According to HLE17, a freestanding sheet of SiP in R3m (N = 2 layers) has an ionization energy of 6.9 eV.
According to DFT-HSE06, the (110) Zn5Pd surface in Amm2 (7.0 Å thick film) has a calculated band-gap energy of 0.0 eV.
At the SCAN level, Ta2Nb2AsP7 in P1 (remark: doubtful: it includes the strain energy of another functional's geometry) shows a ΔH_mix relative to TaNbAs4 (Cm) and TaNbP4 (Cm) of 8.115 meV/atom.
According to DFT-r2SCAN, FeSbSe in P2_1/c has an E_form of -0.2 eV atom⁻¹.
According to DFT-r2SCAN, a neutral Al vacancy (8-fold site) in Ti2CoCuAl4 in R-3m (32-atom cell) has a mean outward displacement of first-shell atoms from the defect site of -0.315 Å and a maximum displacement of a host atom from its unrelaxed position of 0.820 Å.
At the DFT-r2SCAN level, the (100) GaFe5 surface in Cmmm (7.8 Å thick film) shows an electron work function of 4.7 eV.
At the r2SCAN+D3(BJ) level, VWNb2S8 in Pmm2 (remark: doubtful: a missing or small moment may come from starting with too little spin, or none) shows an electronic density of states near the Fermi level (within about 0.4 eV) of 0.560 states/eV per atom.
At the BEEF-vdW level, SnRh2YMgSi in C2/m shows an electronic density of states near the Fermi level (within about 0.4 eV) of 0.482 states/eV per atom.
At the SevenNet-0 (machine-learned potential) level, a neutral Hg vacancy in CaHg2 in P6/mmm (36-atom cell, Hg-rich) shows a formation enthalpy of 0.6 eV.
According to PET-OMAD-S (machine-learned potential), As substituting for Si in Cu7Si in Fm-3m (1 in 4) has a ΔE_sub of 0.7 eV.
According to DFT-PBEsol, the (10-10) surface of FeCo8Ni3 in P-31m (11.1 Å film) has an electron work function of 4.6 eV.
According to PET-OMAD-S (machine-learned potential), the (11-20) LaCa2N2 surface in R-3m (5.5 Å thick film) has a surface energy γ of 0.9 J/m².
According to PBEsol+DMFT, Fe_Mn in MnBaF4 in Cmc2_1 (1 out of 4) (remark: not the ground state) has a max. long-lived d moment (PM state) of 4.916 μB and a largest instantaneous d-electron local moment of 4.924 μB.
According to DFT-HSE06, the (11-20) TiCdInCl6 surface in P312 (13.2 Å thick film) has an ionization energy of 6.7 eV.
According to DFT-PBEsol, S substituting for Cl in Cs4HClBr2 in P2/m (1 in 4) has a total magnetic moment per cell of 1 μB and a largest local magnetic moment (spin contribution) of 0.475 μB.
According to DFT-HSE06, Hf substituting for U in UNi4Zn in F-43m (1 in 4) has an electronic density of states near the Fermi level (within about 0.4 eV) of 0.600 states/eV per atom.
At the HSE12s level, the (010) FeTi5N6 surface in C2/m (13.4 Å thick film) (remark: not the ground state) shows a magnetic moment of 0.3 μ_B/atom.
At the DFT-r2SCAN level, AlNiP in F-43m shows a cell volume per atom of 13 Å³/atom.
According to HSEsol+SOC, NiCoB2 in C2/m has a calculated band-gap energy of 0.0 eV.
According to OFR2, Mg2Zn3S4Se in Cm has a hole conductivity effective mass (directional harmonic mean) of 0.599 mₑ.
At the PET-OMAD-S+D3(BJ) (machine-learned potential) level, neutral H_i in ordered Mg0.5Cd0.5S0.75Se0.25 in Cmmm (32-atom simulation cell, with respect to the elemental phases) shows a formation enthalpy of 0.9 eV.
At the DFT-r2SCAN level, neutral Ir_Ga (10-fold site) in Ga4Ir2Sc in R-3m (49-atom simulation cell, with respect to the elemental phases) (remark: doubtful) shows a formation enthalpy of 0.9 eV.
At the r2SCAN+SOC level, the (11-20) GaAuHf4N2 surface in P-6m2 (8.0 Å thick film) (remark: doubtful: the k-mesh, or the interpolation on it, may be too coarse) shows an electronic density of states near the Fermi level (within about 0.2 eV) of 0.545 states/eV per atom.
At the N12 level, a neutral Sn vacancy (next to 2 Si and 2 Sn) in Sn3Ge8Si in Pmm2 (24-atom cell, from the pure elements) (remark: doubtful: it includes the strain energy of another functional's geometry) shows a formation enthalpy of 1.6 eV.